Task: estimate the ωB97M-V/C-PCM//B3LYP-D4 with no outer waters result for the aqueous redox couple [WOF(OH)3]⁻/[WF(OH)4(H2O)]⁻, written as [WOF(OH)3]⁻ + H2O + H⁺ + e⁻ ⇌ [WF(OH)4(H2O)]⁻ (remark: the same calculation in ωB97M-V/SMD missed its lab check).
Answer: standard reduction potential vs. SHE -1.17 V

Q: What does PBE0-D3(BJ)/SMD//B3LYP-D4 with 12 explicit outer waters give for the aqueous redox pair [Cu(C4H4O4)(H2O)5] / [Cu(C4H4O4)(H2O)2]⁻ + 3 H2O (ligand, in any protonation state: succinate) (remark: the method's mean absolute error on like measurements is 0.19 V)?
A: The standard reduction potential vs. SHE is 0.15 V.

Task: estimate the LC-ωPBE-D3(BJ)/SMD//B3LYP-D4 with no outer waters and a literature proton hydration energy result for the [VOF(OH)(H2O)3]⁺/⁰ couple in water (remark: the same calculation in ωB97M-V/SMD missed its lab check; the method's mean absolute error on like measurements is 0.44 V).
Answer: standard reduction potential vs. SHE 1.11 V

Q: What does PBE0-D3(BJ)/SMD//B3LYP-D4 with no outer waters and a literature proton hydration energy give for the [Cu(C6H15NO3)(H2O)]²⁺/[Cu(C6H15NO3)(H2O)]⁺ couple in aqueous solution (ligand, in any protonation state: triethanolamine) (remark: the same calculation in ωB97M-V/SMD missed its lab check; the method's mean absolute error on like measurements is 0.38 V; a structure keeps a stray imaginary mode)?
A: The standard reduction potential vs. SHE is 0.14 V.

Task: estimate the LC-ωPBE-D3(BJ)/SMD//B3LYP-D4 with no outer waters and a literature proton hydration energy result for the one-electron reduction of aqueous [Cu(C10H8N2)(H2O)4]²⁺ to [Cu(C10H8N2)(H2O)2]⁺ and 2 H2O (ligand, in any protonation state: 2,2′-bipyridine) (remark: the same calculation in ωB97M-V/SMD missed its lab check; the method's mean absolute error on like measurements is 0.44 V).
Answer: standard reduction potential vs. SHE 0.44 V

Q: What does LC-ωPBE-D3(BJ)/SMD//B3LYP-D4 with no outer waters and a literature proton hydration energy give for the aqueous half-reaction [Ru(NH3)5(H2O)2]⁴⁺ + e⁻ ⇌ [Ru(NH3)5(H2O)]³⁺ + H2O (remark: the same calculation in ωB97M-V/SMD missed its lab check; the method's mean absolute error on like measurements is 0.44 V)?
A: The standard reduction potential vs. SHE is 2.85 V.